When ordered Cd0.5Zn0.5MnTe2 (R3m, #160) (uniaxial strain ε = +1.6% along [11-20]) is calculated with PBE (remark: doubtful: the gap is so narrow that the bands may be inverted), the direction-averaged hole mass mh (harmonic mean) is 0.168 m₀.
When NiRu (P3m1, #156) is calculated with LDA, the DOS within ~0.2 eV of EF is 1.349 states/eV per atom.
When CrBeN2 (P6_3/mmc, #194) is calculated with PBEsol, the D_calc is 5.275 g/cm3, the average nearest-neighbor distance is 1.902 Å, the unit-cell parameter a is 2.625 Å, the c is 9.394 Å and the mean bond length between the Cr site and its 6 nearest neighbours is 1.948 Å.
When CuBaB2O5 (C2, #5) (+1.5% equibiaxial strain in (001)) is calculated with PBE, the net magnetization is 0.1 μB per atom.
We ran PBEsol on PtCu3Al6 (Pm) (-2% uniaxial strain along [001]) and found that its maximum distance from Pt to its first-shell neighbors is 2.898 Å and its ⟨ε⊥⟩ is 0.582 %.
We ran PET-OMAD-S (machine-learned potential) on w-BN (P63mc) (+2% uniaxial strain along [1-100]) and found that its strain energy Es is 6.010 meV/atom and its uniaxial tensile stress (negative in compression) is 16.26 GPa.
We ran PET-OMAD-S (machine-learned potential) on MoNaSO (R3m, #160) (-1% equibiaxial strain in (0001)) and found that its mean atomic volume is 13 A^3/atom.
When Mn2ZrTiO6 (R3) (+3.6% biaxial strain in the (0001) plane) is calculated with HSE06 (remark: not the ground state), the theoretical E_gap is 2.4 eV.
We ran PBEsol on Cd2OS (P3m1, #156) and found that its unit-cell parameter a is 3.831 Å, its c is 6.306 Å, its D_calc is 5.654 g/cm3, its average nearest-neighbor distance is 2.270 Å, its minimum first-shell distance around Cd is 2.173 Å and its maximum distance from Cd to its first-shell neighbors is 2.511 Å.
When Mn2Lu2O5 (Pbam, #55) is calculated with PBE+U, the mean atomic volume is 13 A^3/atom.
We ran SevenNet-0+D3(BJ) (machine-learned potential) on ordered Cd0.5Hg0.5Te (P-4m2, #115) and found that its lowest zone-centre optic mode frequency (negative when imaginary) is 19.24 cm⁻¹.
When Ag5NBr2 (R-3m) is calculated with PBEsol, the unit-cell parameter a is 4.059 Å, the c is 33.35 Å, the D_calc is 7.465 g/cm3 and the average nearest-neighbor distance is 2.511 Å.
When ordered Hf0.5Zr0.5SnS4 (Pm, #6) is calculated with HSE06+D3(BJ)-ATM, the theoretical minimum direct energy gap is 1.965 eV.
When a sheet of Bi2Te3 (uniaxial Δa/a0 = +3% at fixed transverse dimensions, with a the shortest lattice vector) is calculated with HSE06@PBE, the valence band maximum below the vacuum level is 5.7 eV.
When cubic ZrN ((110)-plane biaxial strain: +4.5%, cell clamped out of plane) is calculated with r2SCAN (remark: without LO-TO splitting), the ω_max(Γ) is 425 cm⁻¹.
When Tl2Ga2SbBi3 (Pm) (-3.6% biaxial strain in the (001) plane) is calculated with PET-OMat-S (machine-learned potential) (remark: doubtful: it relaxed to a cell whose proportions differ from the given one's by over 8%), the mean atomic volume is 30 A^3/atom.